Computed values

## clean W(110) vs. SiOCH modelled as methylated a-SiO₂ with 2.8 Si-CH₃/nm² and 1.4 OH/nm², initial uptake of bis(ethylcyclopentadienyl)ruthenium after the inhibitor 3-hexyne (100 Pa; a layer with a one-molecule gap in each cell wherever it stays), precursor partial pressure 10 Pa
transition-state theory on optB88-vdW//r2SCAN+rVV10 (no better than guessing on published processes) results
remark: r2SCAN+rVV10 missed its lab check on sticking probabilities; first steps on ideal surfaces, not a film's selectivity; one patch of a glass that a learned potential made; the slab may have a lower form; this approach missed its lab check on selectivity; uptake on SiOCH may be too high; uptake on W(110) may be too low
log10(R_W(110)/R_SiOCH) for uptake at 250 °C: 10.3
log10(R_W(110)/R_SiOCH) for uptake at 350 °C: 7.8